Calculated properties

Formula, Symmetry, Case, Functional, Remark, Result
Ca4SnN4, P-1, fixed Ca4TiN4 cell, r²SCAN50, -, computed lowest direct bandgap 4.758 eV
CaZr2SO8, Cmmm, -, LAK, doubtful: it includes the strain energy of another functional's geometry, E_f -2.61 eV per atom
Li3MoO3F3, R3, at 3 GPa, HSE06, -, computed lowest direct bandgap 5.776 eV
Mg5Se2Te3, R3m, -, PBEsol, -, computed lowest direct bandgap 1.710 eV